Calculated properties

Si(100)-(2×1), with one H on each dimer atom, etch step (*Si)2SiBr2 → the surface without it + SiBr2(g) (SiBr2 leaving; once the site has reacted with 1 HBr), 1.18 nm² cell; HSE06-D3(BJ)//r2SCAN+rVV10 (remark: r2SCAN+rVV10 missed its lab check on barriers; a lower path may exist; the products lie above the transition state; the saddle covers only part of the step); energy barrier 2.44 eV; overall energy barrier (largest increase from any state to a subsequent one, including desorption) 3.76 eV
single Sb adatom at a densely packed step edge of Ni(100); transition-state theory on r2SCAN+rVV10 with RPBE's prefactor (remark: this method missed its lab check on barriers); Γ_edge per path for hops along the step foot at 25 °C 23000 s⁻¹; Γ_edge per path for hops along the step foot at 100 °C 940000 s⁻¹; Γ_edge per path for hops along the step foot at 250 °C 6.5e+07 s⁻¹; Γ_edge per path for hops along the step foot at 400 °C 6.8e+08 s⁻¹
P at the Ir(111)/TaN(0001) coincidence interface with N-terminated WC-type TaN, one solute per 1.02 nm² of interface, lattice-matched at 16:13 surface cells with a 13.9° twist, mismatch strain of 2.7% and 2.7% taken up by TaN; DFT-r2SCAN (remark: not checked against measurements; an idealized interface, with no sites tried inside the TaN; the fracture surfaces are metastable); surface segregation energy, substitutional solute in bulk Ir to the TaN fracture surface, negative if bound -2.35 eV
pristine Mo(110) slab, band of the Al-O stretch of O bonded to Al, C and two Mo (mixed with the rock of CH3 bonded to C; skeletal bend at Mo bonded to Al, 10 Mo and O; the lower in wavenumber of 2 such; one mode per cell) at the reacting site after the step AlMe2(OiPr) → AlMe(OiPr)* + Me*, 1.1 nm² per periodic cell; r2SCAN+rVV10 (remark: the product may have lower forms); mean internuclear distance r of the bonds taking part in the stretch 1.867 Å; bond-parallel Cartesian force constant k_∥ between the two bonded atoms 7.9 eV/Å²; portion of the band attributable to the stated motion 28 %
Ru(CH₂CHCH₂)₂(ads) → Ru(CH₂CHCH₂)(ads) + CH₂CHCH₂(ads) on Ru(0001); r2SCAN+rVV10//rev-vdW-DF2 (remark: the same calculation in rev-vdW-DF2 missed its lab check; close to its periodic image, so may depend on the cell's size); activation energy from the adsorbed reactant 0.50 eV
isolated slab with 6 metal-atom layers built from bulk non-polar Pbcn HfO₂ in the (010) orientation, reference cell for hkl: 4.9 × 5.7 × 5.2 Å, adsorbate loading per face: 2 H₂O per 25 Å²; r2SCAN+rVV10 (remark: not checked against measurements); relative energy of the parent bulk polymorph, referenced to bulk monoclinic P21/c 120.4 meV per cation
CO group replacing one S atom in a suspended 1T-HfS₂ monolayer; r2SCAN+rVV10; stable charge state at midgap Fermi level 0.00 e
cubic ordered In₀.₂₅Al₀.₇₅As (No. 215), Cr replacing Al, ordered alloy; DFT-HSE06 (remark: this method missed its lab check on levels); zero-phonon line for electron capture in charge state 0 1.20 eV; Franck–Condon shift for electron capture at charge 0 0.19 eV; ⟨ħω⟩ (e⁻ capture, initial q = 0) 27 meV; HR factor S, lower limit (e⁻ capture, charge state 0) 6.9; classical barrier for nonradiative electron capture in the 0 charge state 1.38 eV; emission peak energy for radiative electron capture in charge state 0 1.01 eV
β-Si₃N₄(0001) functionalized with NH₂ at 6.0/nm² and NH at 6.0/nm², loss peak (mostly the N-H stretch of hydrogen-bonded NH2 bonded to Hf and Si; the higher in wavenumber of 2 such) in the infrared difference spectrum (after less before, reacting groups only, field normal to the surface, 20 cm-1 line width) of the step N-HfCl2(NH2)* + NH3 → N-HfCl(NH2)2* + HCl (earlier: HfCl4 binds at N-H and loses Cl as HCl, then NH3 replaces the grafted group's Cl with NH2, releasing HCl), 1.5 nm² per periodic cell; r2SCAN+rVV10 (remark: such values missed their lab check in r2SCAN+rVV10; the product may have lower forms); band position (harmonic approximation) 3364 cm⁻¹
aqueous conversion of [TiO(C6H5O3)(OH)3]²⁻ (octahedral, singlet, ligand bound by 1 carbonyl O and 1 phenolic O) to [TiO(C6H5O3)(OH)3]²⁻ (trigonal bipyramidal, singlet, ligand bound by 1 phenolic O), ligand, in any protonation state: maltolate; ωB97M-V/SMD//B3LYP-D4 with 12 explicit outer waters and a learned potential's vibrations (remark: not checked against measurements; unsure by about 10 kJ/mol); standard Gibbs energy change at 25 °C 16.0 kJ mol⁻¹
cubic NTi (No. 225), vacancy-mediated Sc diffusion, Ti-site species + V_Ti pair, chemical-potential range cut off by elemental precipitation or spontaneous vacancies, stability against other compounds not imposed; optB86b-vdW on r2SCAN geometries (remark: the same calculation in r2SCAN missed its lab check; diffusion in real samples may be far faster); activation energy for diffusion including vacancy formation in the titanium-rich limit 6.37 eV; activation energy for diffusion including vacancy formation in the nitrogen-rich limit 3.86 eV
bare Ta(110), surface Ta atom (bonded to 9 Ta, and to N of the adsorbate; 0.1 Å above the adsorbate-free surface's top heavy atom) beside reacted NO (split into N (on Ta) and O (on Ta)), coverage 0.81 per nm²; r2SCAN+rVV10 (remark: other products may be lower); shortest Ta–Ta bond length 2.72 Å; largest bond length d(Ta–Ta) 3.29 Å; d(Ta–N_ads) 2.01 Å
amorphous Hf2Si2O5N2, reaction Si-N + HBr → Si-Br + H-N of one molecule with one Si-N bond, at one 1.75 Å bond picked for a low transition state and as typical, with the attacked Si bonded to 2 O and 2 N, and the leaving N to 3 Si at angles of 110° and 120° to the bond; transition-state theory on r2SCAN+rVV10 (remark: not checked against measurements; a learned potential made the glass; other bonds change too; may be several orders of magnitude too high; the search is unsure in glasses with a metal; the attacked bond doesn't fully break; a higher saddle may lie on the way; no tunnelling or back reaction); log10 per-bond rate (s⁻¹, equilibrated with 1 bar of gas, 25 °C) -25.5
protolytic elimination of HF from RhF₆ + HCOOH to form Rh(HCOO)F₅ in the gas phase; PBE0-D3(BJ)//ωB97X-D3(BJ) (remark: the same calculation in ωB97M-V missed its lab check on transition metals' reaction enthalpies; a species has a lower, rearranged form); ΔH_r(T = 298 K) -62.5 kJ mol⁻¹
bare MgO(100), ordered monolayer of the thiol C18H38S (R-SH → RS* + H*, R = octadecyl, H* on a surface anion), 3.79 molecules per nm², 1 per cell; rev-vdW-DF2 (remark: this kind of calculation missed its lab check; such changes were mostly too negative; protons moved, so the layer isn't quite the equation's product); ΔΦ (vacuum level shift, no band bending) -0.97 eV
pristine platinum (111) substrate, F atom (in F5W; bonded to W; F-W 1.86 Å; one of 4 alike) of the adsorbed product of the step WF6 → WF5* + F*, adsorbate coverage of 0.94 per nm²; PBEsol ΔSCF on r2SCAN+rVV10 geometries (remark: not checked against measurements; the program warned about the relaxation's electronic state; the product may have lower forms); F 1s binding energy shift relative to F bonded to W in gas-phase WF₆ (work function of the adsorbate-free surface added) -3.46 eV
cubic NiSi₂ (No. 225), vacancy-mediated Ir diffusion, begun from Ir on an Si site and an Si vacancy, lowest pair configuration with Ir relocated to an Ni site; PBEsol on r2SCAN geometries (remark: not checked against measurements; an upper bound; activation energies built on it missed their lab check); migration energy for three-dimensional diffusion 1.40 eV; highest transition-state energy among the impurity hops, referenced to the ground-state impurity–vacancy complex 0.65 eV
bixbyite In₂O₃ (No. 206), Se replacing O, net magnetization 1 μB (q = +3), 0 μB (q = +2), metastable geometry for q = +3; DFT-HSE06 (remark: it has rearranged away from the named sites; one charge is never the lowest (negative U); the host also self-traps holes; such barriers missed their lab check, and real ones can be far lower); classical barrier to hole trapping by the defect in charge state +2, from configuration-coordinate curves 0.19 eV; E_b (Marcus), hole capture, q = +2 0.19 eV
fluorinated β-Ga2O3(010), with 11.6 F per nm², reaction Ga(THF)* + THF(g) → Ga(THF)2* at a top Ga atom (originally bonded to 3 F and 2 O), 1.37 nm² cell; rev-vdW-DF2//r2SCAN+rVV10 (remark: not checked against measurements; a state may be metastable; the surface is metastable, as it has a lower form); ligand uptake energy (negative = exothermic) -0.14 eV
tetragonal ordered AlSb₀.₅As₀.₅ (No. 115), Pb replacing Al, ordered alloy; r2SCAN+rVV10; Bader charge on Pb for defect charge state q = +1 0.43 e; Bader charge on Pb for defect charge state q = 0 0.43 e
boron-doped GaP (F-43m) with a dopant concentration of 7.7×10²⁰ atoms/cm³ (3.12% of the gallium replaced), periodic dopants in the neutral charge state, lattice vectors of the r2SCAN-relaxed undoped host, spin-orbit effects omitted; DFT-r2SCAN (remark: the same calculation in HSE06 missed its lab check); calculated dopant-induced band-gap change ΔE_g between host-derived band edges -0.040 eV
wurtzite GaN (P63mc), interstitial Ir, charge +2, spin 1/2, about Cs symmetry, nucleus: Ga with 4 N at 1.90 to 1.92 Å, 3.49 Å from the atom with the most spin; DFT-HSE06 (remark: this charge is never the stable one); C_Q(⁶⁹Ga) 26.4 MHz; asymmetry of the EFG tensor 0.26; integrated spin magnetization in the atom's Voronoi volume 0.012 electrons; spin-up minus spin-down p occupation in the atom's PAW sphere 0.005 electrons; integrated d spin density inside the atomic PAW sphere 0.006 electrons
amorphous HfO2 on amorphous InGaZnO4, O atom (bonded to 1 In at 2.07 Å, 1 Hf at 2.07 Å and 2 Zn at 2.18 to 2.25 Å; bonded to the added Hf; 2.5 Å into the amorphous InGaZnO4 from the interface) at Hf on Ga's site with added H (charge +2; 2.3 Å into the amorphous InGaZnO4 from the interface) in a stack; r2SCAN ΔSCF on HSE06 geometries (remark: atoms' shifts narrowly missed their lab check; one small model of the interface; includes a wider rearrangement of the stack); ΔE_B(O 1s) referenced to the average line position inside the a-InGaZnO₄ layer without the defect 0.08 eV
gas-phase oxidative addition Ru(PhEt) + CH4 → RuH(PhEt)(CH3), PhEt: ethylbenzene; ωB97M-V on a saddle from the learned potential OrbMol-v2 (remark: not checked against measurements; DFT didn't confirm this saddle); electronic energy of the transition state for step 1 of 2 on the singlet pathway relative to the separated reactants 92.2 kJ mol⁻¹; electronic energy of the transition state for step 2 of 2 on the singlet pathway relative to the separated reactants 25.5 kJ mol⁻¹